{"compound": "tetragonal La2AsSe", "space_group": "I41/amd, #141", "method": "r2SCAN+rVV10", "reflectance (450 nm) [%]": 26, "reflectance (550 nm) [%]": 26, "reflectance (633 nm) [%]": 19, "reflectance (650 nm) [%]": 18}
{"compound": "orthorhombic Sr2AgZn", "space_group": "Amm2, #38", "method": "r²SCAN", "mean Bader charge (Sr) [e]": 1.25, "mean Bader charge (Ag) [e]": -1.40, "mean Bader charge (Zn) [e]": -1.09}
{"compound": "cubic In4SnS4", "space_group": "Pa-3, #205", "method": "r2SCAN+rVV10", "mean electron effective mass [electron masses]": 0.20}
{"compound": "Ca2Pt3Si", "space_group": "R-3m", "method": "r²SCAN", "interband ε2 (0.5 eV)": 70, "interband ε2 (0.75 eV)": 52, "interband ε2 (1 eV)": 35, "interband ε2 (1.25 eV)": 27, "interband ε2 (1.5 eV)": 20, "interband ε2 (2 eV)": 15}
{"compound": "hexagonal HfTi4Sn", "space_group": "P6/mmm, #191", "method": "r²SCAN", "largest spin moment within a sphere [μB]": 0.86}
{"compound": "tetragonal La4Ir2Ge", "space_group": "I-42d, #122", "method": "r²SCAN", "volume [Å³ per atom]": 27.2}
{"compound": "trigonal AsI3", "space_group": "P-31m, #162", "method": "r2SCAN+rVV10 shifted to the HSE06 gap", "calculated onset above band gap [eV]": 0.06, "onset of direct absorption at 10 per μm [eV]": 2.63, "direct absorption at 589 nm [per μm]": 0.00, "efficiency of an ideal solar cell 0.5 μm thick by direct absorption [%]": 10.6}
{"compound": "Ca2B5", "space_group": "C2/c", "method": "r²SCAN", "interband ε2 (0.5 eV)": 37, "interband ε2 (0.75 eV)": 14, "interband ε2 (1 eV)": 6.9, "interband ε2 (1.25 eV)": 4.9, "interband ε2 (1.5 eV)": 8.4, "interband ε2 (2 eV)": 12}
{"compound": "full-Heusler Li2CaSn", "method": "r²SCAN", "sunlight absorbed by an opaque piece [%]": 58, "daylight through a 10 nm film [%]": 27, "mean interband ε2 from 800 to 2500 nm": 8.0}
{"compound": "Sc2NiGe2", "space_group": "P4/mbm", "method": "HSE06", "calculated band gap [eV]": 0.00}
{"compound": "orthorhombic K2SrCdBiSb", "space_group": "Pmc21, #26", "method": "r²SCAN", "r2SCAN gap without the coupling [eV]": 0.42}
{"compound": "Ca3Pa2ZrN6", "space_group": "C2/m", "method": "r²SCAN", "width of hyperbolic range [eV]": 0.00, "mean interband ε2 from 800 to 2500 nm": 6.7}
{"compound": "tetragonal Hf3Fe2", "space_group": "P4/mmm, #123", "method": "r²SCAN", "elastic constant (C11) [GPa]": 253, "elastic constant (C12) [GPa]": 71.2, "elastic constant (C13) [GPa]": 82.4, "elastic constant (C33) [GPa]": 234, "elastic constant (C44) [GPa]": 60.0, "elastic constant (C66) [GPa]": 57.3}
{"compound": "orthorhombic Pd4Cu3Sb", "space_group": "Pmma, #51", "method": "r²SCAN", "absorption of a small sphere in water (400 to 700 nm) [μm²/μm³]": 20, "absorption of a small sphere in water (700 to 1350 nm) [μm²/μm³]": 4.8}
{"compound": "monoclinic AgAuTe", "space_group": "C2/m, #12", "method": "r2SCAN+rVV10", "unscreened plasma energy of free electrons [eV]": 2.07, "least unscreened plasma energy over polarisations [eV]": 1.90, "lowest plasmon [eV]": 11.32, "sunlight absorbed by an opaque piece [%]": 62, "daylight through a 10 nm film [%]": 31, "width of hyperbolic range [eV]": 0.00}
{"compound": "rhombohedral Sc8P3Te3Se", "space_group": "R-3m, #166", "method": "r²SCAN", "colour CIELAB (L*)": 63, "colour CIELAB (a*)": 3, "colour CIELAB (b*)": 0.00, "colour CIELAB (C*)": 3}
{"compound": "monoclinic BaAl2P2", "space_group": "P21/c, #14", "method": "r2SCAN + spin-orbit coupling", "valence spin splitting [meV]": 0.00, "valence spin splitting coefficient α [eV Å]": 0.00, "conduction spin splitting [meV]": 0.00, "conduction spin splitting coefficient α [eV Å]": 0.00}
{"compound": "tetragonal FeRhPt2", "space_group": "P4/mmm, #123", "method": "r²SCAN", "interband ε2 (0.5 eV)": 50, "interband ε2 (0.75 eV)": 55, "interband ε2 (1 eV)": 51, "interband ε2 (1.25 eV)": 53, "interband ε2 (1.5 eV)": 44, "interband ε2 (2 eV)": 37}
{"compound": "monoclinic KTlMnCl4", "space_group": "P21/m, #11", "method": "r2SCAN+U+rVV10", "formation energy [eV per atom]": -1.64}
{"compound": "triclinic C16H22N2O20P4Zn3", "space_group": "P-1, #2", "method": "HSE06", "calculated least direct gap [eV]": 4.31, "calculated band gap with spin-orbit coupling [eV]": 4.31}
{"compound": "NaCeScCl6", "space_group": "C2/c", "method": "r2SCAN+U", "magnetisation [T]": 0.094}
{"compound": "monoclinic Rb2SnSbH", "space_group": "P21/m, #11", "method": "r2SCAN+rVV10 shifted to the HSE06 gap", "refractive index at long wavelengths": 2.57, "electronic permittivity": 6.63, "refractive index at 589 nm": 3.20, "birefringence at long wavelengths": 0.663, "birefringence at 589 nm": 1.577, "onset of direct absorption at 1 per μm [eV]": 1.16}
{"compound": "orthorhombic Rh3PdGe2", "space_group": "Pmc21, #26", "method": "r²SCAN", "absorption of a small sphere in water (400 to 700 nm) [μm²/μm³]": 16, "absorption of a small sphere in water (700 to 1350 nm) [μm²/μm³]": 4.4}
{"compound": "monoclinic RbPb2LaBr8", "space_group": "P2/m, #10", "method": "r2SCAN+rVV10", "mean electron effective mass [electron masses]": 0.78}